DFT (r2SCAN) gives Si_Mo in Mo(110)/a-Al2O3/Mo(110) (O excess of 6.2 nm⁻²) (at interface 1, in the electrode monolayer next to the oxide, with 6 Mo–defect and 3 O–defect bonds, 8.9×10¹³ cm⁻²) (remark: one site in one model; not checked against measurements) a formation energy at the electrode's Fermi level (against Si and bcc Mo) of -0.19 eV.